DFT results

aqueous conversion of [Hg(C2O4)(H2O)3] (distorted square pyramidal, singlet, ligand bound by 2 carboxyl O) to [Hg(C2HO4)(OH)(H2O)] (T-shaped, singlet, ligand bound by 1 carboxyl O, protonated at carboxyl O), balanced by liquid water; ligand, in any protonation state: oxalate by r2SCAN-D4/SMD//B3LYP-D4 with no outer waters (remark: not checked against measurements) -> ΔG° at 25 °C -7.5 kJ/mol
gas-phase EI fragmentation AsOI + e⁻ → [AsI]⁺ + O + 2e⁻ by CCSD(T)//ωB97X-D3(BJ) (remark: not checked against measurements) -> thermodynamic threshold (T = 0 K) 13.41 eV
Sb on Se's site in free-standing monolayer InSe by r2SCAN+rVV10 (remark: not checked against measurements) -> formation energy of the neutral defect relative to solid Sb and solid Se 2.26 eV
amorphous InGaZnO4 quenched at 3 K/ps, In atom (bonded to 4 O at 2.01 to 2.14 Å), pristine, quenched model 3 by LAK on r2SCAN geometries (remark: such values missed their lab check, which had only other elements; a learned potential made the glass) -> QCC C_Q for In-115 292 MHz
the reaction tmm* + O* → CH2C(CH)CH2* + OH* on Ru(10-11), tmm: trimethylenemethane by r2SCAN+rVV10//rev-vdW-DF2 (remark: the same calculation in rev-vdW-DF2 missed its lab check) -> reaction barrier referenced to the separately adsorbed reactants 1.50 eV
t-Hf0.5Zr0.5O2 (P42/nmc), polar-phase (111) in-plane lattice, ε∥ = 0%, this phase in its lowest-energy epitaxial orientation, single quasirandom Hf16Zr16O64 supercell by HSE06 on r2SCAN+rVV10 geometries (remark: not checked against measurements) -> calculated band-gap energy 5.94 eV
ditungsten carbide (W2C) [P-31m], vacancy-assisted Ag migration, W-site substitutional–vacancy pair, vacancy also on the W site by DFT-r2SCAN (remark: this method missed its lab check) -> activation energy of diffusion at a fixed vacancy concentration 2.87 eV
unpassivated MgO(100) surface, ligand transfer O* + CCl4 → O-CCl3* + Cl*, which hands Cl to a top Mg atom (originally bonded to 5 O), cell area 1.41 nm² by HSE06-D3(BJ)//r2SCAN+rVV10 (remark: not checked against measurements; the ligand ends on another atom) -> reaction energy relative to the separated reactants -1.73 eV
La,Gd-codoped m-HfO2 (P21/c), 3.12% La and 3.12% Gd per cation site, compensating V_O on 1.56% of O sites, zero pressure, one Hf30LaGdO63 SQS by HSE06 on r2SCAN+rVV10 geometries (remark: not checked against measurements; 4f levels left out) -> calculated band-gap energy (counting any defect levels) 5.07 eV
gaseous tetrakis(diethylamido)zirconium (Zr(NEt2)4), C atom (bonded to 3 H and C; one of 8 alike), free molecule by r2SCAN on r2SCAN+rVV10 geometries -> ground-state QTAIM charge of C 0.06 e, Bader atomic charge q(C) in the core-hole final state, hole charge counted -1.06 e, spread of the C 1s initial-state shifts across like atoms (highest minus lowest) 0.23 eV
In-Ga-Zn oxide (amorphous, 1:2:1 metal atomic ratio), metal atom (of those within 4 Å) whose 1s level changes most at interstitial H (charge +1) by LAK on r2SCAN geometries (remark: such values missed their lab check, which had only other elements; a learned potential made the glass; some sites include a lasting rearrangement of the glass) -> 5-site mean of the magnitude of C_Q = eQV_zz/h for In-115 where the atom in question is In 259 MHz, min abs(C_Q) for ¹¹⁵In over 5 sites where that atom is In 147 MHz, maximum magnitude of the ¹¹⁵In quadrupolar coupling constant C_Q over 5 In sites 401 MHz, spread (1 s.d.) in the absolute value of the nuclear quadrupole coupling constant C_Q of ¹¹⁵In among 5 sites where the atom is indium 103 MHz
near-interface Ge vacancy in SiO2/Si0.75Ge0.25(001) (Si0.75Ge0.25 pseudomorphic to Si), 7.7 angstroms inside the Si0.75Ge0.25 from interface 1, at a site with 1 Ge and 3 Si bonds by DFT-r2SCAN (remark: one site in one model; not converged with the cell's size; the same calculation in HSE06 missed its lab check) -> U_eff (q = 0) 0.33 eV, U_eff (q = -1) 0.26 eV, U_eff (q = -2) 0.78 eV